{"compound": "ZrHf2Se4Te2", "space_group": "P3m1", "system": "on the lattice of ZrPt2Se4Te2", "method": "HSE06+D3(BJ)", "calculated bandgap energy [eV]": 0.00}
{"compound": "RbAsS2", "space_group": "Cc, No. 9", "system": "+2% isotropic strain within the (010) plane", "method": "DFT (r2SCAN)", "calculated Eg (direct) [eV]": 2.275}